Computed values

Task: estimate the HSE result for the alpha-MoB (100) surface (7.8 Å thick).
Answer: computed bandgap 0.0 eV
Experimentally, bulk MoB (α, I41/amd) has a band gap of 0 eV (metallic, no gap).

Q: What does HSE give for the (100) surface of Ga3N2P (C2) (10.1 Å film)?
A: The computed bandgap is 2.2 eV.